[r²SCAN+rVV10] wurtzite CdSe (space group P63mc), Sn on Se's site (remark: the spin is unsure): μ_Sn in the PAW sphere at defect charge state q = 0 = 0.52 μ_B, μ_Sn in the PAW sphere at defect charge state q = -1 = 0.25 μ_B
[r²SCAN+rVV10] wurtzite CdS (space group P63mc), Sn on S's site (remark: the spin is unsure; this charge state isn't settled): μ_Sn in the PAW sphere at defect charge state q = +1 = 0.84 μ_B, μ_Sn in the PAW sphere at defect charge state q = 0 = 0.54 μ_B, μ_Sn in the PAW sphere at defect charge state q = -1 = 0.27 μ_B